DFT results

Calculations on the ligand-exchange equilibrium [Ge(OH)4] + H4SiO4 ⇌ [Ge(H3SiO4)(OH)3] + H2O in water (ligand, in any protonation state: silicate) with ωB97M-V/SMD//B3LYP-D4 with 12 explicit outer waters plus a DLPNO-CCSD(T) correction found without them (remark: not checked against measurements, and ωB97M-V/SMD's mean absolute error on binding constants is 1.8 log units) yield a log10 equilibrium constant (25 °C) of 1.7.